Calculated properties

(0001)-oriented wurtzite-phase ZnO, surface-hydroxylated to 5.6 bridging OH groups/nm², surface Zn atom (bonded to 4 O; 1.3 Å below the adsorbate-free surface's top heavy atom) beside the adsorbed product of the step OH* + HCOOH → O2CH* + H2O, coverage 0.92 per nm² / r2SCAN ΔSCF on r2SCAN+rVV10 geometries (remark: the slab has an unscreened polarization field; the slab's own field lowers the top's lines by roughly 0.2 eV against the substrate's; the product may have lower forms) / core-level Zn 2p3/2 binding-energy shift (relative to the substrate's own line) 0.69 eV / initial-state part of the Zn 2p3/2 shift (relative to the substrate's own line) 0.48 eV